With Boltzmann equation in r2SCAN, we obtain for ordered Sc0.125Al0.875N (Cm) a κL anisotropy (max/min) at 300 K from the r²SCAN phonon BTE of 1.08, a lattice thermal conductivity along the least conductive direction at 300 K (BTE, r2SCAN) of 98.08 W m⁻¹ K⁻¹, a mean phonon Γ/ω at 300 K (r2SCAN BTE) of 0.20 % and a r²SCAN-calculated mean κph at 300 K of 102.57 W m⁻¹ K⁻¹.

With Boltzmann equation in r2SCAN, we obtain for Cr4Cu2MgS8 (R-3m) (remark: without scattering by spins) a κL anisotropy (max/min) at 300 K from the r²SCAN phonon BTE of 1.07, a lattice thermal conductivity along the least conductive direction at 300 K (BTE, r2SCAN) of 2.64 W m⁻¹ K⁻¹ and a r²SCAN-calculated mean κph at 300 K of 2.7 W m⁻¹ K⁻¹.